DFT results

1. one Pt adatom on strained Ti(0001) (εxx = εyy = +3%): PBEsol distance to the nearest Ti atom (at the easiest hop's saddle) 2.45 Å, height above the clean surface's outermost atom (at the easiest hop's saddle) 1.74 Å, magnitude of its Hirshfeld spin moment (at the easiest hop's saddle) 0.00 μB